First-principles data

* Si(001) channel with Al-doped HfO₂/SiO₂ as gate dielectric, O atom (bonded to 4 Hf at 2.08 to 2.42 Å; 4.8 Å into the amorphous HfO2 from the SiO2/HfO2 interface nearest the channel's upper face) in a stack: HSE06 ΔSCF (remark: atoms' shifts narrowly missed their lab check; one small model of the interface; includes this model's interface dipole) ΔBE(O 1s) vs. the interior mean of the a-SiO₂ on the channel's top surface -0.77 eV
* Be-doped polar orthorhombic ZrO₂ (Pca2₁) with Be on 3.12% of cation sites and charge-compensating vacancies on 1.56% of O sites, (001) thin film under -2% epitaxial strain, equal biaxial, one Zr₃₁BeO₆₃ SQS supercell, single-domain, Cartesian 1 along the longest lattice vector of the polar cell, 3 along +P with fluorite as the zero of polarization: r2SCAN+rVV10 (remark: functionals disagree widely) frozen-ion piezoelectric stress coefficient e33 0.67 C/m², e33 (internal-strain contribution) -2.62 C/m²
* gaseous Mo(NtBu)2, name: bis(tert-butylimido)molybdenum: ωB97M-V//ωB97X-D3(BJ) contribution of molybdenum 4d atomic orbitals to the molecular orbital holding the excess electron in the relaxed anion 38 %, contribution of nitrogen 2p atomic orbitals to the molecular orbital holding the excess electron in the relaxed anion 26 %, contribution of molybdenum 5s atomic orbitals to the molecular orbital holding the excess electron in the relaxed anion 25 %, excess-electron orbital weight outside the occupied free-atom shells (relaxed anion) 7 %, root-mean-square orbital radius r_rms of the excess electron (relaxed anion) 1.9 angstrom
* SiFCl₂Br → SiFCl₂ + Br (gas phase): PBE0-D3(BJ)//ωB97X-D3(BJ) (remark: not checked against measurements) dissociation energy at 0 K 3.95 eV
* reaction Mo(CH2CHCH2)(Cp)* → Mo(CH2CHCH2)* + (Cp)* on Mo(111): optB88-vdW//rev-vdW-DF2 (remark: this method puts whole depositions too far uphill) reaction energy with each species adsorbed separately -0.41 eV
* otherwise clean Si(001)-2×1, with its top layer of Ge, reaction SiH2* → Si* + H2(g) (elimination from an adsorbed fragment; the group's H leaves with one of its own H atoms) bridging neighbouring atoms of two dimers in one row (Ge and Ge), 2.36 nm² cell: r2SCAN+rVV10 (remark: not checked against measurements; the reference surface relaxed to a lower form) ΔE to the non-interacting products (reaction energy) 1.09 eV, ΔE_rxn (adsorbed products, before desorption) 1.08 eV, energy of desorption of the gaseous product 0.01 eV
* low-density non-crystalline InGaZnO₄ (mass density 4.75 g/cm³), O atom (bonded to 2 Ga and 1 Zn; to 1 In, 1 Ga and 1 Zn without the defect; 2.14 Å from the defect) at an O vacancy (charge +2; the missing O was bonded to 2 In, 1 Ga and 1 Zn; nearest metals Ga at 2.1 Å, In at 2.2 Å, In at 2.7 Å, Zn at 2.9 Å and Ga at 3.1 Å): LAK on r2SCAN geometries (remark: such values missed their lab check; a learned potential made the glass; includes a lasting rearrangement of the glass) ¹⁷O quadrupolar coupling constant C_Q 4.37 MHz
* Si₃Ge (P-4m2) doped with 3.8×10²⁰ cm⁻³ phosphorus (3.12% of the Ge sites), ordered alloy supercell, periodic charge-neutral doping, pristine r2SCAN lattice constants: r²SCAN (remark: the same calculation in HSE06 missed its lab check) spin-orbit correction to the optical effective mass m*_opt in a rigid-band model of the pristine host at equal electron density 0.0 %
* the gas-phase reaction HfCp2Cl2 + SiH3NHSiH3 → Hf(N(SiH3)2)CpCl2 + CpH, second reactant: a molecular model of an imide bridge; surface modeled: silicon nitride: r2SCAN-D4//ωB97X-D3(BJ) (remark: not checked against measurements) 298 K activation enthalpy for the singlet channel measured from the separated-reactant asymptote 105.8 kJ/mol
* hydroxyl-covered anatase TiO₂(001) with a terminal OH density of 4.7 × 10¹⁴ cm⁻², surface O atom (bonded to H and Ti, and to Ti of the adsorbate; 0.5 Å above the adsorbate-free surface's top heavy atom) beside the adsorbed product of the step O-TiCl3* + H2O → O-TiCl2(OH)* + HCl (earlier: TiCl4 binds at O-H and loses Cl as HCl), 0.78 nm⁻² coverage: HSE06 ΔSCF on r2SCAN+rVV10 geometries (remark: its lab check passed, but had no case like this; the real surface's full reconstruction is left out; the product may have lower forms) O 1s core ionization energy (relative to the vacuum level of the surface with no adsorbate, calibrated using one experimental peak) 537.73 eV, EB(O 1s) − EB(substrate O 1s) 1.97 eV
* the reaction RhCl(PF3)* → RhCl* + PF3* on Rh(211): harmonic transition-state theory on rev-vdW-DF2 (remark: this method missed its lab check on barriers) lg(k_fwd/s⁻¹) at 200 °C 9.4, lg(k_fwd/s⁻¹) at 300 °C 9.9, lg(k_fwd/s⁻¹) at 400 °C 10.2, log10 of the reverse rate constant in s⁻¹ at 300 °C, per site at unit coverages 8.2
* initially bare bixbyite In2O3(111), after adsorbing 3.4 HF per nm², 1.78 nm² cell: RPBE//r2SCAN+rVV10 (remark: a rebuilt layer, which a real surface needn't reach) E_vac(modified) − E_vac(unmodified), each relative to the potential deep in the slab 0.04 eV
* the gas-phase ion-pair formation e⁻ + GaMe(NMe2) → Ga(NMe2)⁺ + CH3⁻ + e⁻: CCSD(T)//ωB97X-D3(BJ) (remark: not checked against measurements) thermodynamic threshold (T = 0 K) 8.57 eV
* gaseous WOBr: PBE0-D3(BJ) permanent dipole moment 1.47 D, HOMO level -6.89 eV, calculated HOMO-LUMO gap 3.78 eV, ZPE 8.4 kJ/mol, standard absolute entropy, 298 K 320 J/(mol K)
* zincblende aluminum arsenide, In_{Al} center, charge state q = 0: r2SCAN + T-matrix (remark: not checked against measurements) resonance frequency for phonon scattering 2.0 THz
* α-cristobalite SiO₂(101) with 4.9 Q3 silanols (single Si-OH) per nm², reaction O-SiCl3* + H2O + H2O → O-SiCl2(OH)* + HCl + H2O (co-reactant's ligand exchange; following O-H* + SiCl4 → O-SiCl3* + HCl; the grafted Si is bonded to one O of the surface), 1.63 nm² surface cell: RPBE//r2SCAN+rVV10 (remark: not checked against measurements) ΔE_coads, both molecules before reaction, negative means bound -0.71 eV, reaction energy ΔE, separated reactants → separated products -0.11 eV, best-site reaction energy including product desorption, from separated reactants to separated products (best of the sites found) -0.33 eV, energy of reaction from isolated reactants to adsorbed products, before any product desorbs -0.40 eV, total desorption energy of the two gaseous products 0.29 eV
* amorphous Ta2O5 between TiN(001) electrodes with 5.2 more O per nm², model's 2 N atoms bonded to five Ti and one Ta in the electrode in a stack: PBEsol on r2SCAN geometries (remark: atoms' shifts narrowly missed their lab check; one small model of the interface) average initial-state shift of the nitrogen 1s binding energy with respect to its mean value inside the electrode -0.64 eV, lowest initial-state N 1s chemical shift referenced to the mean peak position inside the electrode -0.68 eV, maximum initial-state N 1s core-level shift relative to the mean line inside the electrode -0.60 eV
* the reaction Ir(acac)(CO)2* + O* → Ir(CO)2* + CH3C(O)2CHC(CH3)O* on Ir(111), acac: acetylacetonate: r2SCAN+rVV10//rev-vdW-DF2 (remark: the same calculation in rev-vdW-DF2 missed its lab check; the path may rise further; only an estimate, as no saddle converged) reaction barrier referenced to the separately adsorbed reactants 2.09 eV
* bare Si(100), with buckled dimers (p(2×2)) versus amorphous Si2N2O with 1.7 NH2, 3.4 OH and 3.4 NH per nm², initial uptake of SiCl4 with no inhibitor, 10 Pa precursor partial pressure: transition-state theory on HSE06-D3(BJ)//r2SCAN+rVV10 (no better than guessing on published processes) (remark: r2SCAN+rVV10 missed its lab check on sticking probabilities; first steps on ideal surfaces, not a film's selectivity; one patch of a glass that a learned potential made; the slab has a lower form; this approach missed its lab check on selectivity; uptake on bare Si may be too low) log₁₀ of the uptake rate on bare Si relative to that on Si₂N₂O (T = 400 °C) 2.5, log₁₀ of the uptake rate on bare Si relative to that on Si₂N₂O (T = 500 °C) 2.4, log₁₀ of the uptake rate on bare Si relative to that on Si₂N₂O (T = 600 °C) 2.3
* amorphous In-Ga-Zn-O (In:Ga:Zn = 1:4:1), O atom (bonded to 1 In and 2 Ga; 2.73 Å from the defect) at an O vacancy holding two H (charge 0; as two H on metals; the missing O was bonded to 1 In and 2 Ga; nearest metals Ga at 2.1 Å, Ga at 2.4 Å, In at 2.5 Å, Ga at 2.9 Å and Ga at 3.3 Å): r²SCAN (remark: not checked against measurements; a learned potential made the glass; with the core hole its sign may differ) initial-state oxygen 1s core-electron binding energy minus its mean value in the film without defects -0.08 eV, initial-state chemical shift of the O 1s XPS binding energy from the same atom's defect-free value -0.28 eV
* monoclinic hafnium oxide in P2₁/c, Taᵢ center: G0W0 from r2SCAN + r2SCAN relaxation energies (remark: a lower state may be missing; spin-orbit coupling matters here, and is left out; less sure for a partly filled d or f shell; an unsure finite-size correction; the host's gap may be too narrow; not converged with the cell's size; not checked against measurements) (+5/+4) CTL above the VBM 2.33 eV
* amorphous In-Ga-Zn-O (In:Ga:Zn = 5:1:6), Zn atom (bonded to 4 O; 2.29 Å from the defect) at interstitial H (charge -1; as a hydroxyl; nearest metals Zn at 2.3 Å, Zn at 2.4 Å, Zn at 2.8 Å, Zn at 2.8 Å and In at 2.8 Å): HSE06 on r2SCAN geometries (remark: such values missed their lab check; a learned potential made the glass; it may ionize in a larger cell; metals trap two of the electrons, and in HSE06 such forms are almost never as stable as charge +1; includes a lasting rearrangement of the glass) nuclear quadrupole coupling constant C_Q of ⁶⁷Zn 31.5 MHz
* SiO2 on Si0.75Ge0.25(110) strained to Si, O atom (bonded to 2 Si at 1.61 to 1.62 Å with an angle of 153°; 2.5 Å from the defect's centre; 4.9 Å into the amorphous SiO2 from the interface) at an O vacancy (charge 0; 5.5 Å into the amorphous SiO2 from the interface) in a stack: HSE06 (remark: one small model of the interface) ground-state IAO charge of O -0.92 e
* aqueous species Zn(NO₂)(H₂O)₄⁺, distorted octahedral, singlet, ligand bound by 2 O; ligand, in any protonation state: nitrite: B3LYP-D4/C-PCM with no outer waters d(O–H) of the most positively charged hydrogen 0.972 angstrom, ZPE 283.2 kJ/mol, CN of Zn 6